Computed values

formula; symmetry; system; theory; surface energy [J/m²]
Sc2CF2; R-3m; (0001) surface, ending in F over Sc; r2SCAN+rVV10; 0.14